Simulation summary

According to r²SCAN molecular dynamics, one impact of a neutral 6.8 eV Xe atom on bare Pt(111) surface (incident at 30° from the normal, on a line that passes 0.39 Å from Pt at the top and 0.99 Å from Pt 2.3 Å below the top, slab at 0 K) (remark: one trajectory, not a mean) has a residual kinetic energy of the retained atoms when the run ends at 341 fs of 2.33 eV, a ΔPE at the last time step (341 fs) of 1.81 eV and an E_diss (damping into the surrounding solid, end of the 341 fs run) of 0.74 eV. At the r²SCAN molecular dynamics level, one impact of a neutral 35 eV Ar atom on Si(100)-(2×1), with one Cl on each dimer atom (incident along the normal, aimed at a point 0.1 Å from the highest Si atom, on a line that passes 0.75 Å from Cl 1.9 Å above the top and 0.10 Å from Si at the top, slab at 0 K) (remark: one trajectory, not a mean) shows a residual kinetic energy of the retained atoms when the run ends at 554 fs of 7.09 eV, a ΔPE at the last time step (554 fs) of 11.71 eV and an E_diss (damping into the surrounding solid, end of the 554 fs run) of 14.48 eV.